Computed values

SbNbO4 [Cmmm]; DFT (r2SCAN) (remark: doubtful: it includes the strain energy of another functional's geometry); formation energy -2.04 eV per atom
InGaSe2, sheet, -1.5% biaxial strain in its plane; DFT (PBEsol); calculated smallest direct gap 1.617 eV
BeCo2Ti [Fm-3m]; DFT (LDA); mean Fermi velocity 3.444 10⁵ m/s
Mo2Ta3W [Amm2], -2.25% uniaxial strain along [010]; DFT (r2SCAN); density of states within about 0.2 eV of the Fermi level 0.705 states/eV per atom; energy relative to the unstrained cell 6.066 meV/atom; uniaxial stress, positive in tension -4.408 GPa
InN4ScY2 [Cm], -1.5% uniaxial strain along [100]; DFT (PBE); lattice constant a 10.98 Å; lattice constant b 3.386 Å; lattice constant c 5.862 Å; density 6.071 g/cm³; mean distance to the nearest neighbour 2.314 Å; shortest distance from Sc to its first shell of neighbours 2.239 Å
SnTe2 [Fd-3m]; PBE+D3; density of states within about 0.4 eV of the Fermi level 0.624 states/eV per atom
AlGaInSb3 [P3m1], -1% uniaxial strain along [1-100]; DFT (PBEsol); energy relative to the unstrained cell 0.521 meV/atom; uniaxial stress, positive in tension -0.586 GPa
ferroelectric LiNbO3 [R3c], started as Cc; WC (remark: doubtful: it includes the strain energy of another functional's geometry); energy relative to the C2/m structure -47.13 meV/atom
rocksalt AsZr; DFT (LDA); elastic constant C44 39.31 GPa
CoPt2Ni [P3m1]; EAM (force field); elastic constant C44 60.33 GPa; Poisson's ratio (Hill average) 0.371; longitudinal speed of sound in a polycrystal 4.287 km/s; transverse speed of sound in a polycrystal 1.943 km/s; elastic Debye temperature 277.7 K
Al2PAs [R-3m], +1% biaxial strain in the (0001) plane; DFT (PBE); volume 17.6 Å³ per atom
BiNaO6Ti2 [P4mm]; DFT (PBEsol) (remark: doubtful: it relaxed to a cell whose proportions differ from the given one's by over 8%); mean electron effective mass 0.84 electron masses
NiSe [R-3m]; DFT (PBEsol); density of states within about 0.4 eV of the Fermi level 0.797 states/eV per atom; largest spin moment on one atom 0.000 μB
C3HfN3Nb5 [Cm]; DFT (r2SCAN); density of states within about 0.4 eV of the Fermi level 0.336 states/eV per atom
EuIn2Si2 [P4mm], +1.2% uniaxial strain along [001]; PET-OMat-S (machine-learned potential); volume 29.4 Å³ per atom
MoNbO5 [Amm2]; CHGNet 0.3.0 (machine-learned potential); volume 14.2 Å³ per atom